[rev-vdW-DF2] substitutional F on the Ti site 1.0 Å below the Si-terminated C49-TiSi2(021) surface, axes a < c < b, F relaxes off the site (remark: this method missed its lab check on pure metals; the real surface would probably be partly covered by its own adatoms; metastable, as the impurity lies over 1 eV lower away from the site): substitution energy ΔE_sub (F source: HF gas minus 0.5 H2, Ti sink: solid Ti) = 2.64 eV, segregation energy relative to the equivalent site 4.5 Å below the surface (negative if this site is favored) = -1.36 eV
[r2SCAN + T-matrix and Boltzmann transport] 3C-SiC (No. 216), interstitial nitrogen (N(i)), electrically neutral, paramagnetic with 1 unpaired e⁻ (remark: this method missed its lab check; leaves out scattering by the defect's spin or reorientation; may not be converged in the phonon mesh): threshold defect concentration (10% decrease in lattice thermal conductivity κ_lat, 300 K) = 4.5e+18 cm⁻³, threshold defect concentration (50% decrease in lattice thermal conductivity κ_lat, 300 K) = 9.3e+19 cm⁻³
[LAK on r2SCAN geometries] amorphous InGaZnO4 of low density (4.75 g/cm³), In atom (neighbours O at 2.09, 2.09, 2.14, 2.15 and 2.20 Å; nearest metal Ga at 2.79 Å; 4.57 Å from the defect) at an O vacancy (charge +1; the missing O was bonded to 1 In and 2 Ga; nearest metals Ga at 1.9 Å, In at 2.2 Å, Ga at 2.6 Å, Zn at 3.2 Å and Zn at 3.3 Å) (remark: a learned potential made the glass; this form is never the stable one in HSE06): spin-up minus spin-down s-electron count in the atomic PAW sphere = 0.005 electrons, p contribution to the atom's net spin in its projector augmented-wave (PAW) sphere = 0.003 electrons, l = 2 spin population in the atom's PAW augmentation sphere = 0.001 electrons
[transition-state theory on rev-vdW-DF2//r2SCAN+rVV10] hydroxylated m-ZrO2(-111) surface (4.5 bridging OH/nm²), reaction HfI4 → HfI3* + I*, 1.33 nm² supercell, gas pressure 10 Pa (remark: this method missed its lab check on sticking probabilities; includes a rearrangement of the surface): Arrhenius activation energy of the surface reaction starting from the adsorbed state at 250 °C = 0.42 eV, log10 of the forward rate constant from the adsorbed state (s⁻¹) at 250 °C = 8.3, log10 of forward reaction events per site per second at 250 °C, disregarding the reverse reaction = 3.9
[harmonic transition-state theory on rev-vdW-DF2] decomposition step of surface-bound cyclic C(CH2CH3)CH2CH2CHCHCH to cyclic C(CH2CH3)CH2CHCHCHCH plus adsorbed H on Mo(321) (remark: this method missed its lab check on barriers): lg(k_fwd/s⁻¹) at 200 °C = 9.8, lg(k_fwd/s⁻¹) at 300 °C = 10.4, lg(k_fwd/s⁻¹) at 400 °C = 10.9, 300 °C reverse rate constant per site at unit coverages, log10(k/s⁻¹) = 4.4, common logarithm of the reaction probability per molecule striking the surface from the gas at 300 °C = 0.0
[r2SCAN+rVV10//rev-vdW-DF2] gaseous AlC4Cl2H10N in the saturated vapor over solid Al2(NHtBu)2Cl4, molecular crystal, space group P21/c, 2 formula units per primitive cell, hypothetical packing copied from the Ga analogue (remark: the same calculation in rev-vdW-DF2 missed its lab check on differences between like compounds; melting and decomposition are ignored; a very soft mode may overstate the entropy and pressure): mole fraction in the saturated vapor at a total pressure of 1 Torr = 8.4e-12
[ωB97M-V//ωB97X-D3(BJ)] the gas-phase dissociative electron attachment e⁻ + SiH3(CF3) → SiH3⁻ + CF3 (remark: not checked against measurements): thermodynamic energy threshold E_thr at 0 K = 2.27 eV
[TASK] an O vacancy with added 2 H near the interface of amorphous Al2O3 on bixbyite In2O3(001), 4.7 Å into the bixbyite In2O3 from interface 1 (remark: one site in one model; shallow levels aren't counted; the passivant doesn't stay bonded at the defect): q_stable (EF = E_VBM of bixbyite In2O3) = 4 e, ground-state defect charge q for εF at the conduction-band minimum of In2O3 (bixbyite) = 2 e
[r2SCAN+rVV10] (0001)-oriented wurtzite GaN between short-circuited nitrogen-terminated HfN(111) electrodes, film thickness 8 cation planes, misfit strain taken up by rock-salt HfN, sharp interfaces, no domain walls, P directed away from the interface at plane 1 (remark: not checked against measurements; an electrode reconstructed): DOS(EF) of cation plane 1 = 0.012 per eV per cation, DOS(EF) of cation plane 2 = 0.00085 per eV per cation, DOS(EF) of cation plane 3 = 0.00018 per eV per cation, DOS(EF) of cation plane 4 = 3.5e-05 per eV per cation, DOS(EF) of cation plane 5 = 8.3e-05 per eV per cation, DOS(EF) of cation plane 6 = 0.00030 per eV per cation
[r2SCAN+rVV10] polar o-Hf0.5Zr0.5O2 with 12.5% of the cations replaced by Ga and 3.12% of the O sites left vacant as compensation, coherently strained (001) film, 0% biaxial, disorder represented by one Hf14Zr14Ga4O62 quasirandom cell, single ferroelectric domain, 1-axis long, 3-axis parallel to the fluorite-referenced polarization (remark: not checked against measurements): piezoelectric tensor component e33 = -1.28 C m⁻², piezoelectric tensor component e31 = -1.39 C m⁻², piezoelectric tensor component e32 = -1.50 C m⁻², piezoelectric tensor component e15 = -0.16 C m⁻², piezoelectric tensor component e24 = 0.59 C m⁻²
[r²SCAN] TaN (No. 187), neutral tantalum vacancy (V(Ta)) (remark: not checked against measurements): defect formation energy with the Ta chemical potential set to bulk Ta = 3.66 eV
[rev-vdW-DF2//r2SCAN+rVV10] hexafluoroacetylacetone (enol) adsorbed on dried amorphous SiO2, with strained, exposed Si and 1.4 free OH per nm², coverage 0.69 per nm², reacted: split into C5HO2F6 (on Si) and H (on O), 1 O-H bond opened (remark: the same calculation in r2SCAN+rVV10 missed its lab check; one small patch, and a learned potential made the glass; the surface is metastable, as it has a lower form; other products may be lower): energy change on reactive adsorption of the gas-phase molecule (negative if exothermic) = -2.21 eV